Ga$_{2}$Ru$_{3}$V$_{3}$ (R3m), (11$\bar{2}$0) face, 6.3 Å thick film by GGA-PBEsol => surface energy 2.45 J/m²
Al$_{4}$AuSc$_{5}$ (P4/mmm), (110) face, 7.1 Å thick film by HSEsol (remark: doubtful: it includes the strain energy of another functional's geometry) => surface energy 1.49 J/m²
Ni$_{4}$Pt$_{4}$Fe (I4/mmm), (110) face, 11.1 Å thick film by r²SCAN => surface energy 2.04 J/m²
vanadium monoxide (P4/nmm), (001) face, 4.5 Å thick film by mBEEF (remark: doubtful) => surface energy -0.06 J/m²
IrTi$_{2}$O$_{5}$ (C2/m), (001) face, 9.7 Å thick film by GGA-PBEsol => surface energy 1.44 J/m²
Ru$_{3}$NbTaTi (P4mm), (110) face, 8.6 Å thick film by HSE (remark: doubtful: it includes the strain energy of another functional's geometry) => surface energy 2.64 J/m²
CoFe$_{6}$ (R$\bar{3}$m), (0001) face, 11.3 Å thick film by MEAM (force field) => surface energy 2.63 J/m²
Sr2CuO2ClBr (I4mm), (100) surface, 9.8 Å film by MACE-MPA-0 (machine-learned potential) => surface energy 0.85 J/m²